With Boltzmann equation in the hybrid HSE06, with Al's mass set to 69.7, we obtain for ZnAl₂SnN₄ (space group I4̄) (temperature: 300, grain: 20, mass of: Al, mass: 69.7) a mean LTC at 300 K and 20 nm grain size from BTE calculations with the HSE06 hybrid functional after changing one element's atomic mass of 8.57 W m⁻¹ K⁻¹.